{"compound": "reactant complex of the gas-phase protolysis Pt(MeCp)(CH3)(OH)2 + H2O → Pt(MeCp)(OH)3 + CH4", "system": "spin multiplicity 1", "method": "ωB97M-V//ωB97X-D3(BJ)", "remark": "not checked against measurements", "298 K enthalpy referenced to the isolated reactants [kJ mol⁻¹]": -46.7}
{"compound": "Ru", "space_group": "P63/mmc", "system": "ordered alloy with W on 1 of 16 Ru sites, neutral Ru15W cell of symmetry P-6m2, in tension along [0001], other stresses relaxed", "method": "r²SCAN", "lateral strain ε_lat parallel to [2-1-10] at 11.9% axial extension [%]": -2.1, "lateral strain ε_lat parallel to [2-1-10] at 12.5% axial extension [%]": -2.2, "lateral strain ε_lat parallel to [2-1-10] at 12.8% axial extension [%]": -2.3, "lateral strain ε_lat parallel to [2-1-10] at 13.1% axial extension [%]": -2.4, "lateral strain ε_lat parallel to [2-1-10] at 13.4% axial extension [%]": -2.4, "lateral strain ε_lat parallel to [2-1-10] at 13.8% axial extension [%]": -2.5}
{"compound": "reaction Zr(CH3)2Cp2* → Zr(CH2)(CH3)Cp2* + H* on Si-terminated ZrSi2(021) (axes c < a < b)", "method": "rev-vdW-DF2", "remark": "this method puts whole depositions too far uphill", "ΔE_rxn (species adsorbed separately) [eV]": -0.90}
{"compound": "Pt2Si", "space_group": "I4/mmm, #139", "system": "free-standing wire, 0.63 nm across and running along [001],, 12 atoms/cell, cell formula Pt8Si4, 300 K, I ∥ wire axis", "method": "PBEsol + non-self-consistent spin-orbit coupling on rescaled r2SCAN geometries", "remark": "not checked against measurements", "ballistic conductance Gb [G₀]": 2.27, "area-specific ballistic conductance G_bal/A [×10¹⁵ S/m²]": 0.570, "ballistic conductance per unit area normalised by its bulk value": 0.613, "conductivity relative to bulk at the same constant relaxation time": 0.194}
{"compound": "gas-phase protolysis TaH2Cp2Cl + HCl → TaHCp2Cl2 + H2", "method": "transition-state theory with Eckart tunneling on ωB97M-V//ωB97X-D3(BJ)", "remark": "this method missed its lab check on rates", "log10 k at 100 °C (high-pressure limit, k in cm³ molecule⁻¹ s⁻¹)": -23.1, "log10 k at 200 °C (high-pressure limit, k in cm³ molecule⁻¹ s⁻¹)": -21.0, "log10 k at 300 °C (high-pressure limit, k in cm³ molecule⁻¹ s⁻¹)": -19.7, "log10 k at 400 °C (high-pressure limit, k in cm³ molecule⁻¹ s⁻¹)": -18.7}
{"compound": "amorphous In-Ga-Zn-O (In:Ga:Zn = 1:1:4)", "system": "O atom (of those within 4 Å) whose 1s level changes most at an O vacancy holding two H (charge 0)", "method": "HSE06 ΔSCF on r2SCAN geometries", "remark": "not checked against measurements; a learned potential made the glass; some sites include a lasting rearrangement of the glass", "O 1s BE shift vs. the defect-free film's O mean (average of 6 sites) [eV]": 0.09, "ΔBE(O 1s) relative to the O mean in the defect-free film (min of 6 sites) [eV]": -0.39, "shift in O 1s core-electron binding energy (ΔCEBE) from the O average of the film without defects, maximum of 6 sites [eV]": 0.63, "1σ of the O 1s CLS (N = 6 sites) [eV]": 0.39}
{"compound": "α-Al2O3(0001) (hydroxylated, 15.3 μ-OH/nm²)", "system": "ordered monolayer of the silanetriol C6H7F9O3Si (O-H* + R-Si(OH)3 → O-Si(OH)2R* + H2O, R = 1H,1H,2H,2H-perfluorohexyl), molecular coverage 2.56 nm⁻², 1 per periodic cell", "method": "rev-vdW-DF2", "remark": "this kind of calculation missed its lab check; such changes were mostly too negative; the silanes aren't cross-linked", "WF shift vs. uncoated substrate (flat-band vacuum-level step) [eV]": 0.86}
{"compound": "a-InGaZnO4", "system": "O atom (bonded to 2 In and 1 Zn; 2.80 Å from the defect) at an O vacancy holding one H (charge -1; as H on metal; the missing O was bonded to 1 In, 2 Ga and 1 Zn; nearest metals Ga at 1.5 Å, Zn at 1.7 Å, In at 2.4 Å, Ga at 2.5 Å and Ga at 2.9 Å)", "method": "HSE06 on r2SCAN geometries", "remark": "such values missed their lab check; a learned potential made the glass; it may ionize in a larger cell; metals trap two of the electrons, and in HSE06 such forms are almost never as stable as charge +1", "¹⁷O C_Q [MHz]": 4.94}